## gas-phase dissociation SiF3(OMe) → SiF3 + OCH3
B2GP-PLYP-D3(BJ)//ωB97X-D3(BJ) results
remark: not checked against measurements
dissociation energy at 0 K: 5.37 eV